Calculated properties

formula & case & method & C off-site displacement Δr [Å] \\
\hline
rutile GeO2 & carbon-for-oxygen substitution, charge -1, 1 unpaired electron & r2SCAN & 0.03 \\